With DFT-PBE, we obtain for rhombohedral CdCrF₆ (R3̄) a calculated band gap of 0.15 eV.

With DFT-PBE, we obtain for monoclinic FeVMoO₇ (Pm) a calculated band gap of 1.51 eV.

Calculations on LaIr2GaSn (P4/nmm) with DFT-r2SCAN yield a calculated band gap of 0.00 eV.

With DFT-r2SCAN, we obtain for orthorhombic AgHgVO₄ (Cmcm) a calculated band gap of 1.65 eV.